Calculations on Fe3Pt2Ni3 (P-4m2) with SevenNet-l3i5 (machine-learned potential) (remark: without LO-TO splitting) yield an ω_max(Γ) of 217 cm-1.

Calculations on Sn2Ge2C3 (R3m, rhombohedral) with r2SCAN yield a density of electronic states g(E) within roughly 0.4 eV on either side of the Fermi level of 0.220 states/eV per atom.

With optB88-vdW, we obtain for PdSn3 (Pmmn, orthorhombic) ((001) plane strained biaxially by -1%) (remark: doubtful: the k-mesh, or the interpolation on it, may be too coarse) a density of electronic states g(E) within roughly 0.2 eV on either side of the Fermi level of 0.463 states/eV per atom.

With r2SCAN, we obtain for Fe4Pt6CoNi (P4/mmm, tetragonal) (4 GPa) a magnetization M of 1.5 Bohr magnetons per atom.